Calculated properties

[HSE06 hybrid DFT] alpha-aluminum(III) oxide (space group R-3c), C–H defect pair (C_Al–H_i), charge +1, spin 1/2, about C1 symmetry (remark: this charge is never the stable one): total net spin on aluminum atoms = 0.04 electrons, total net spin on carbon atoms = 0.67 electrons, total net spin on hydrogen atoms = 0.01 electrons, total net spin on oxygen atoms = 0.28 electrons
[DD-PBE0 on HSE06 geometries] wurtzite AlN (space group P63mc), As on N's site, charge +1, spin 1/2, about C3v symmetry: total net spin on aluminum atoms = 0.15 electrons, total net spin on arsenic atoms = 0.50 electrons, total net spin on nitrogen atoms = 0.36 electrons